According to r²SCAN+D3(BJ), C16H4F6P2Se2 (space group P-1, no. 2) has a directionally averaged hole effective mass (harmonic mean) of 2.349 m₀.

At the r²SCAN+D3(BJ) level, C12H12N2Te2 (space group P-1) (remark: doubtful: the cell isn't fully relaxed) shows a directionally averaged hole effective mass (harmonic mean) of 1.272 m₀.

According to r²SCAN+rVV10, C18H18Cl2N2O2 (space group P-1, no. 2) (-3% biaxial strain in (010), no Poisson relaxation) has a directionally averaged hole effective mass (harmonic mean) of 2.542 m₀, a strain energy of 1.778 meV per atom and a half-trace of the in-plane stress tensor (compression negative) of -1.166 GPa.

According to HSE, Ba2MnP2O8 (space group C2/m, no. 12) (remark: doubtful) has a directionally averaged hole effective mass (harmonic mean) of 1.753 m₀.

At the PBEsol+D3(BJ) level, AlGaS2Se (space group Cmc2_1, no. 36) ((010) plane strained biaxially by -0.8%) shows a directionally averaged hole effective mass (harmonic mean) of 0.967 m₀.

At the DFT-LDA level, Y6ScGaN8 (space group P2/m) (remark: doubtful: the gap is so narrow that the bands may be inverted) shows a directionally averaged hole effective mass (harmonic mean) of 0.368 m₀.

According to r²SCAN+D3(BJ), C28H22O2S4 (space group P21/c) (at 1.5 GPa) has a directionally averaged hole effective mass (harmonic mean) of 1.319 m₀.

According to GGA-PBEsol, Mg2GaAl3O8 (space group R3m) (+2.4% biaxial strain in the (10-10) plane, other dimensions held) has a directionally averaged hole effective mass (harmonic mean) of 1.524 m₀, a strain energy of 14.15 meV per atom and a half-trace of the in-plane stress tensor (compression negative) of 9.686 GPa.

At the TASK level, beta-Al2TiO5 (space group Cmcm, no. 63) (uniaxial [001] strain of +1%) shows a directionally averaged hole effective mass (harmonic mean) of 1.104 m₀.

At the SOGGA level, ordered SrSi0.5Ge0.5H6 (space group R-3m, no. 166) (remark: doubtful) shows a directionally averaged hole effective mass (harmonic mean) of 0.603 m₀.

At the r²SCAN level, Be2HgZn2Se5 (beryllium mercury zinc selenide) (space group R3m, no. 160) (uniaxial [11-20] strain of +0.75%) shows a directionally averaged hole effective mass (harmonic mean) of 0.487 m₀, a strain energy of 0.260 meV per atom and a longitudinal stress in uniaxial tension (+) or compression (−) of 0.559 GPa.

At the PBEsol+D3(BJ) level, C26H26Br2N2Te3 (space group P-1, no. 2) (remark: doubtful) shows a directionally averaged hole effective mass (harmonic mean) of 3.052 m₀.

At the GGA-PBEsol level, Na6AsPS8 (space group Pm, no. 6) (uniaxial [001] strain of +1%) (remark: doubtful) shows a directionally averaged hole effective mass (harmonic mean) of 4.139 m₀.

At the DFT-LDA level, Hg3GeO4 (space group P1, no. 1) ((100) plane strained biaxially by -0.75%) shows a directionally averaged hole effective mass (harmonic mean) of 1.187 m₀.

At the HSE12s level, ordered Mg0.5Cd0.5MnTe2 (space group R3m, no. 160) (remark: not the ground state) shows a directionally averaged hole effective mass (harmonic mean) of 0.332 m₀ and a maximum spin magnetic moment on a single atom of 4.767 μ_B.

According to r²SCAN, Cd2Ge3O8 (space group C2/m) (remark: doubtful) has a directionally averaged hole effective mass (harmonic mean) of 1.865 m₀.

According to r²SCAN+D3(BJ), HCl (space group Pnma, no. 62) has a directionally averaged hole effective mass (harmonic mean) of 1.570 m₀.

At the GGA-PBEsol level, Pb4Zn4Se2Te3S3 (space group Pm) (on the lattice of Pb4Sn4Se2Te3S3) (remark: doubtful: a control may not isolate what it is meant to, or may not be quite as described) shows a directionally averaged hole effective mass (harmonic mean) of 0.853 m₀.

At the r²SCAN+rVV10 level, alpha-NiMoO4 (space group C2/m) (remark: doubtful) shows a directionally averaged hole effective mass (harmonic mean) of 2.757 m₀.

According to r²SCAN+D3(BJ), BiSBr (space group Pnma) (on the lattice of BiSI) (remark: doubtful) has a directionally averaged hole effective mass (harmonic mean) of 1.976 m₀.

According to r²SCAN, Cs2CuAuCl2Br4 (space group I4/mmm, no. 139) (uniaxial [100] strain of -2%) (remark: doubtful) has a directionally averaged hole effective mass (harmonic mean) of 0.305 m₀.

At the HSE06+D3 level, Kr (space group P6_3/mmc, no. 194) (remark: doubtful) shows a directionally averaged hole effective mass (harmonic mean) of 3.014 m₀.

According to r²SCAN+rVV10, Cr2SSe2 (space group R-3m, no. 166) (remark: doubtful: the gap is so narrow that the bands may be inverted) has a directionally averaged hole effective mass (harmonic mean) of 0.505 m₀.

According to GLLB-SC, CsPbCO3H (space group P-6m2, no. 187) (at a pressure of 1.5 GPa) has a directionally averaged hole effective mass (harmonic mean) of 0.279 m₀.